compound & system & method & remark & energy with the rutile-structured bulk (P42/mnm) taken as zero [meV per cation] & E_bulk(parent crystal) − E_bulk(rutile, P42/mnm) [meV per cation] \\
\hline
freestanding (001)-oriented brookite (Pbca) TiO₂ film 6 cation layers thick & pristine surface, indexed using lattice parameters 9.2, 5.4 and 5.1 Å & PBEsol on r2SCAN+rVV10 geometries & not checked against measurements; these methods wrongly put other TiO2 phases below rutile & 226.2 & -41.9 \\